Formula	Symmetry	Theory	Mean electron effective mass [electron masses]
CaMnTe2O8	C2/m	PBEsol	1.05
trigonal ordered Mg₀.₅Hg₀.₅Te	#156	SG4	0.04